First-principles data

At the r2SCAN+rVV10 level, W3MoTe6Se2 [P-6m2] shows an average phonon frequency of the W atoms of 150 1/cm, an average phonon frequency of the Mo atoms of 211 1/cm, an average phonon frequency of the Te atoms of 145 1/cm and an average phonon frequency of the Se atoms of 186 1/cm.
According to r2SCAN, monoclinic Ag₂F₅ [C2/m] has an average phonon frequency of the Ag atoms of 172 1/cm and an average phonon frequency of the F atoms of 270 1/cm.